crystal  system  theory  remark  result
the reaction CH3C(CH2)CH3* → CH3C(CH2)CH2* + H* on Ru(10-11)  -  harmonic transition-state theory on rev-vdW-DF2  this method missed its lab check on barriers  log10 of the forward rate constant in s⁻¹ at 200 °C 11.6; log10 of the forward rate constant in s⁻¹ at 300 °C 11.8; log10 of the forward rate constant in s⁻¹ at 400 °C 11.9; log10(k_rev/s⁻¹) at 300 °C, per site at unit coverages 5.2; log10 of the probability of reaction per surface impingement from the gas at 300 °C 0.0
*MoO₂I₂ → *MoOI₂ + *O on Mo(110) predosed with boron to 23.2 atoms nm⁻²  1.12 nm² cell  harmonic transition-state theory on rev-vdW-DF2  this method missed its lab check on clean surfaces' barriers; the path may rise further; only an estimate, as no saddle converged; may be too fast, as any rise to the separated fragments isn't counted  log10 of the forward rate constant in s⁻¹ at 200 °C 10.4; log10 of the forward rate constant in s⁻¹ at 300 °C 10.7; log10 of the forward rate constant in s⁻¹ at 400 °C 10.9; log10 of the probability of reaction per surface impingement from the gas at 300 °C 0.0
*CCNH → *CCN + *H on the Ni/Si-terminated NiSi(111) facet  -  harmonic transition-state theory on RPBE//rev-vdW-DF2  -  log10 of the forward rate constant in s⁻¹ at 200 °C 0.2; log10 of the forward rate constant in s⁻¹ at 300 °C 2.5; log10 of the forward rate constant in s⁻¹ at 400 °C 4.2; log10(k_rev/s⁻¹) at 300 °C, per site at unit coverages 0.1
the reaction NbBr2* + H* → NbBr* + HBr* on Si-terminated NbSi2(10-12)  -  harmonic transition-state theory on RPBE//rev-vdW-DF2  the surface itself rearranges  log10 of the forward rate constant in site⁻¹ s⁻¹ at 200 °C and unit coverages 1.8; log10 of the forward rate constant in site⁻¹ s⁻¹ at 300 °C and unit coverages 4.0; log10 of the forward rate constant in site⁻¹ s⁻¹ at 400 °C and unit coverages 5.5
the reaction AlI* → Al* + I* on Al/Co-terminated CoAl(110)  -  harmonic transition-state theory on rev-vdW-DF2  this method missed its lab check on barriers; an earlier saddle may be higher  log10 of the forward rate constant in s⁻¹ at 200 °C 8.2; log10 of the forward rate constant in s⁻¹ at 300 °C 8.9; log10 of the forward rate constant in s⁻¹ at 400 °C 9.4; log10(k_rev/s⁻¹) at 300 °C, per site at unit coverages 7.7; log10 of the probability of reaction per surface impingement from the gas at 300 °C 0.0
H₂O(ads) → OH(ads) + H(ads) on Si-terminated IrSi(011) (axes b < a < c)  -  harmonic transition-state theory on optB88-vdW//rev-vdW-DF2  the same calculation in rev-vdW-DF2 missed its lab check on barriers  log10 of the forward rate constant in s⁻¹ at 200 °C 11.1; log10 of the forward rate constant in s⁻¹ at 300 °C 11.3; log10 of the forward rate constant in s⁻¹ at 400 °C 11.5; log10(k_rev/s⁻¹) at 300 °C, per site at unit coverages 2.7; log10 of the probability of reaction per surface impingement from the gas at 300 °C 0.0
elementary step RhCl(CO)₂* + * → Rh(CO)₂* + Cl* on Rh(111)  -  harmonic transition-state theory on r2SCAN+rVV10//rev-vdW-DF2  the same calculation in rev-vdW-DF2 missed its lab check on barriers; the slab's lower magnetic state isn't used  log10 of the forward rate constant in s⁻¹ at 200 °C 9.9; log10 of the forward rate constant in s⁻¹ at 300 °C 10.3; log10 of the forward rate constant in s⁻¹ at 400 °C 10.7; log10(k_rev/s⁻¹) at 300 °C, per site at unit coverages 8.2; log10 of the probability of reaction per surface impingement from the gas at 300 °C 0.0
dissociation of adsorbed SiClF₃ into SiF₃* and Cl* on Si-terminated CoSi₂(111)  -  harmonic transition-state theory on optB88-vdW//rev-vdW-DF2  the same calculation in rev-vdW-DF2 missed its lab check on barriers  log10 of the forward rate constant in s⁻¹ at 200 °C 1.3; log10 of the forward rate constant in s⁻¹ at 300 °C 3.2; log10 of the forward rate constant in s⁻¹ at 400 °C 4.5; log10(k_rev/s⁻¹) at 300 °C, per site at unit coverages -2.0; log10 of the probability of reaction per surface impingement from the gas at 300 °C -9.8
*CH₂CH → *CH₂C + *H on t-MoSi₂(112) (tetragonal phase, Si-terminated)  -  harmonic transition-state theory on r2SCAN+rVV10//rev-vdW-DF2  the same calculation in rev-vdW-DF2 missed its lab check on barriers; the surface itself rearranges  log10 of the forward rate constant in s⁻¹ at 200 °C 1.8; log10 of the forward rate constant in s⁻¹ at 300 °C 3.5; log10 of the forward rate constant in s⁻¹ at 400 °C 4.7; log10(k_rev/s⁻¹) at 300 °C, per site at unit coverages 1.4
dissociation of adsorbed AlH₂Br into AlHBr* and H* on Al-terminated Al₃Ti(110)  -  harmonic transition-state theory on RPBE//rev-vdW-DF2  -  log10 of the forward rate constant in s⁻¹ at 200 °C 9.7; log10 of the forward rate constant in s⁻¹ at 300 °C 10.4; log10 of the forward rate constant in s⁻¹ at 400 °C 10.8; log10(k_rev/s⁻¹) at 300 °C, per site at unit coverages 10.9; log10 of the probability of reaction per surface impingement from the gas at 300 °C 0.0
the reaction CCHCHCO* → CCHCHC* + O* on Ni(111)  -  harmonic transition-state theory on RPBE//rev-vdW-DF2  -  log10 of the forward rate constant in s⁻¹ at 200 °C -0.1; log10 of the forward rate constant in s⁻¹ at 300 °C 2.1; log10 of the forward rate constant in s⁻¹ at 400 °C 3.7; log10(k_rev/s⁻¹) at 300 °C, per site at unit coverages 2.7
elementary step CF₃C(O)CC(CF)O* + * → CF₂C(O)CC(CF)O* + F* on Cu(111)  -  harmonic transition-state theory on optB88-vdW//rev-vdW-DF2  the same calculation in rev-vdW-DF2 missed its lab check on barriers  log10 of the forward rate constant in s⁻¹ at 200 °C 5.4; log10 of the forward rate constant in s⁻¹ at 300 °C 6.7; log10 of the forward rate constant in s⁻¹ at 400 °C 7.7; log10(k_rev/s⁻¹) at 300 °C, per site at unit coverages 10.5
surface dissociation step C₂H₄(ad) → 2 CH₂(ad) on NiAl(110), Al/Ni termination  -  harmonic transition-state theory on RPBE//rev-vdW-DF2  the reactant is unbound in this method, so this means little  log10 of the forward rate constant in s⁻¹ at 200 °C -2.4; log10 of the forward rate constant in s⁻¹ at 300 °C 0.2; log10 of the forward rate constant in s⁻¹ at 400 °C 2.0
the reaction NH2* → NH* + H* on Si-terminated TiSi(210) (axes b < c < a)  -  harmonic transition-state theory on optB88-vdW//rev-vdW-DF2  the same calculation in rev-vdW-DF2 missed its lab check on barriers  log10 of the forward rate constant in s⁻¹ at 200 °C 5.2; log10 of the forward rate constant in s⁻¹ at 300 °C 6.5; log10 of the forward rate constant in s⁻¹ at 400 °C 7.5; log10(k_rev/s⁻¹) at 300 °C, per site at unit coverages 1.3
PO* → O* + P* on Al/Sc-terminated Al₃Sc(111)  -  harmonic transition-state theory on RPBE//rev-vdW-DF2  the saddle has no imaginary mode on a rigid slab  log10 of the forward rate constant in s⁻¹ at 200 °C 9.7; log10 of the forward rate constant in s⁻¹ at 300 °C 10.3; log10 of the forward rate constant in s⁻¹ at 400 °C 10.8; log10(k_rev/s⁻¹) at 300 °C, per site at unit coverages -6.8
splitting of chemisorbed CCHCHC into adsorbed CHCHC and adsorbed C on C54-TiSi₂(111) terminated by Si  -  harmonic transition-state theory on rev-vdW-DF2  this method missed its lab check on barriers; the surface itself rearranges; a much lower path may exist  log10 of the forward rate constant in s⁻¹ at 200 °C 1.5; log10 of the forward rate constant in s⁻¹ at 300 °C 3.6; log10 of the forward rate constant in s⁻¹ at 400 °C 5.1; log10(k_rev/s⁻¹) at 300 °C, per site at unit coverages 2.1
the reaction CH3NHC* → CH3NC* + H* on Co(0001)  -  harmonic transition-state theory on RPBE//rev-vdW-DF2  -  log10 of the forward rate constant in s⁻¹ at 200 °C -0.1; log10 of the forward rate constant in s⁻¹ at 300 °C 2.1; log10 of the forward rate constant in s⁻¹ at 400 °C 3.7; log10(k_rev/s⁻¹) at 300 °C, per site at unit coverages 1.1
reaction Ir(cyclo[CCH2CH2CHCHCH2CH2CH])(MeCp)* → Ir(MeCp)* + cyclo[CCH2CH2CHCHCH2CH2CH]* on Ir(111)  -  harmonic transition-state theory on r2SCAN+rVV10//rev-vdW-DF2  the same calculation in rev-vdW-DF2 missed its lab check on barriers; only an estimate, as no saddle converged  log10 of the forward rate constant in s⁻¹ at 200 °C -5.1; log10 of the forward rate constant in s⁻¹ at 300 °C -1.7; log10 of the forward rate constant in s⁻¹ at 400 °C 0.6; log10(k_rev/s⁻¹) at 300 °C, per site at unit coverages -3.2
reaction Al(CH3)3* → Al(CH3)2* + CH3* on Al-terminated RuAl(100) precovered with 6.5 CH3 per nm²  1.07 nm² cell  harmonic transition-state theory on rev-vdW-DF2  this method missed its lab check on clean surfaces' barriers; the layer rearranges into a higher form than its reference, and a lower one may exist; only an estimate, as no saddle converged; may be too fast, as any rise to the separated fragments isn't counted  log10 of the forward rate constant in s⁻¹ at 200 °C -3.4; log10 of the forward rate constant in s⁻¹ at 300 °C -1.0; log10 of the forward rate constant in s⁻¹ at 400 °C 0.6; decadic logarithm of the reactive sticking coefficient at 300 °C in the absence of blocking by the layer -14.7
transformation of surface-bound Ta(CH₃O)₂(NH) into surface-bound Ta(CH₃OH)(CH₃O)N on the nitrogen-terminated (101̄1) face of epsilon-TaN  -  harmonic transition-state theory on RPBE//rev-vdW-DF2  -  log10 of the forward rate constant in s⁻¹ at 200 °C -6.6; log10 of the forward rate constant in s⁻¹ at 300 °C -3.2; log10 of the forward rate constant in s⁻¹ at 400 °C -0.9; 300 °C reverse rate constant, log10(k/s⁻¹) 10.2
the reaction cyclo[CH(SiI3)CHCHCHCH]* → (Cp)* + SiI3* on Ru/Si-terminated CsCl-type RuSi(110)  -  harmonic transition-state theory on optB88-vdW//rev-vdW-DF2  the same calculation in rev-vdW-DF2 missed its lab check on barriers  log10 of the forward rate constant in s⁻¹ at 200 °C 6.6; log10 of the forward rate constant in s⁻¹ at 300 °C 7.9; log10 of the forward rate constant in s⁻¹ at 400 °C 8.8; log10(k_rev/s⁻¹) at 300 °C, per site at unit coverages -5.0; log10 of the probability of reaction per surface impingement from the gas at 300 °C 0.0
dissociation of adsorbed TaF₂ into TaF* and F* on Al-terminated Al₃Ta(110)  -  harmonic transition-state theory on rev-vdW-DF2  this method missed its lab check on barriers; DFT didn't follow the whole path  log10 of the forward rate constant in s⁻¹ at 200 °C 5.6; log10 of the forward rate constant in s⁻¹ at 300 °C 6.8; log10 of the forward rate constant in s⁻¹ at 400 °C 7.7; log10(k_rev/s⁻¹) at 300 °C, per site at unit coverages 9.0
dissociation of adsorbed CH₂N into HCN* and H* on Si-terminated Mo₃Si(110)  -  harmonic transition-state theory on r2SCAN+rVV10//rev-vdW-DF2  the same calculation in rev-vdW-DF2 missed its lab check on barriers  log10 of the forward rate constant in s⁻¹ at 200 °C 2.2; log10 of the forward rate constant in s⁻¹ at 300 °C 4.1; log10 of the forward rate constant in s⁻¹ at 400 °C 5.5; log10(k_rev/s⁻¹) at 300 °C, per site at unit coverages 8.5
the reaction Hf(N(CH3)2)(NH)* + H* → Hf(NH)* + HN(CH3)2* on Hf/N-terminated HfN(100)  -  harmonic transition-state theory on r2SCAN+rVV10//rev-vdW-DF2  the same calculation in rev-vdW-DF2 missed its lab check on barriers; the program warned about an electronic state; the saddle is only one stage's, and another may be higher; DFT didn't follow the whole path  log10 of the forward rate constant in site⁻¹ s⁻¹ at 200 °C and unit coverages -16.0; log10 of the forward rate constant in site⁻¹ s⁻¹ at 300 °C and unit coverages -10.7; log10 of the forward rate constant in site⁻¹ s⁻¹ at 400 °C and unit coverages -7.0; log10(k_rev/s⁻¹) at 300 °C, per site at unit coverages 6.7
the reaction Ti(CH3CH(CH3)O)2(NH3)* → Ti(CH3CH(CH3)O)2* + NH3* on N/Ti-terminated TiN(100)  -  harmonic transition-state theory on rev-vdW-DF2  this method missed its lab check on barriers  log10 of the forward rate constant in s⁻¹ at 200 °C 7.3; log10 of the forward rate constant in s⁻¹ at 300 °C 8.1; log10 of the forward rate constant in s⁻¹ at 400 °C 8.7; log10(k_rev/s⁻¹) at 300 °C, per site at unit coverages 8.0
elementary step Mo(NH₃)(CO)* → Mo(NH₃)* + CO* on the Mo/N termination of β-Mo₂N(001)  -  harmonic transition-state theory on RPBE//rev-vdW-DF2  -  log10 of the forward rate constant in s⁻¹ at 200 °C 7.6; log10 of the forward rate constant in s⁻¹ at 300 °C 8.6; log10 of the forward rate constant in s⁻¹ at 400 °C 9.2; log10(k_rev/s⁻¹) at 300 °C, per site at unit coverages 9.8
step Al(CH₃CH(CH₂)CH₃)F₂* → AlF₂* + CH₃CH(CH₂)CH₃* on the Al/Rh-terminated RhAl(110) surface  -  harmonic transition-state theory on r2SCAN+rVV10//rev-vdW-DF2  the same calculation in rev-vdW-DF2 missed its lab check on barriers  log10 of the forward rate constant in s⁻¹ at 200 °C 9.5; log10 of the forward rate constant in s⁻¹ at 300 °C 10.1; log10 of the forward rate constant in s⁻¹ at 400 °C 10.5; log10(k_rev/s⁻¹) at 300 °C, per site at unit coverages 9.8; log10 of the probability of reaction per surface impingement from the gas at 300 °C 0.0